With RPBE//r2SCAN+rVV10, we obtain for a neutral As atom on Si's site in H-covered Si(001)-2×1, strained by +1.5% in its plane (2.44 nm² cell) (remark: r2SCAN+rVV10 missed its lab check) a segregation energy from layer 9 to layer 6, negative if favorable of 0.01 eV and a segregation energy from the ninth atomic layer to the top atomic layer, with that site's H gone to the gas as ½ H2 (negative if favourable) of -1.05 eV.
With r2SCAN+rVV10, we obtain for a neutral Ge atom on Si's site in H-terminated Si(001)-(2×1) (cell cross-section 2.36 nm² parallel to the surface) (remark: this method missed its lab check) a segregation energy from layer 9 to layer 6, negative if favorable of 0.00 eV.
Calculations on a neutral C atom on Si's site in H-covered Si(001)-2×1, strained by +3.0% in its plane (2.51 nm² cell) with HSE06-D3(BJ)//r2SCAN+rVV10 (remark: r2SCAN+rVV10 missed its lab check) yield a segregation energy from layer 9 to layer 6, negative if favorable of -0.03 eV.
Calculations on a neutral Al atom on Si's site in H-covered Si(001)-2×1, strained by +3.0% in its plane (cell cross-section 2.51 nm² parallel to the surface) with rev-vdW-DF2//r2SCAN+rVV10 (remark: r2SCAN+rVV10 missed its lab check) yield a segregation energy from layer 9 to layer 6, negative if favorable of -0.01 eV and a segregation energy from the ninth atomic layer to the top atomic layer, with that site's H gone to the gas as ½ H2 (negative if favourable) of -0.14 eV.